Simulation summary

Nb4NiSi (space group P4/mcc); DFT (r2SCAN); vib. free energy (50 K): 39 meV per atom; vib. free energy (100 K): 36 meV per atom; vib. free energy (200 K): 22 meV per atom; vib. free energy (298 K): -3 meV per atom; vib. free energy (600 K): -119 meV per atom; vib. free energy (1000 K): -333 meV per atom
Mg3O8V2 (space group Cmce), holes; r²SCAN + SOC; Seebeck coefficient (1e+18 cm⁻³ doping, 900 K): 820 uV/K; Seebeck coefficient (1e+19 cm⁻³ doping, 900 K): 622 uV/K; Seebeck coefficient (1e+20 cm⁻³ doping, 900 K): 424 uV/K; Seebeck coefficient (1e+21 cm⁻³ doping, 900 K): 231 uV/K